DFT-PBE gives SrSiB<sub>2</sub>O<sub>6</sub> (Ama2, no. 40) a calculated least direct gap of 4.93 eV.

hybrid DFT (HSE06) gives SbBO3 (Pc) a calculated least direct gap of 4.55 eV.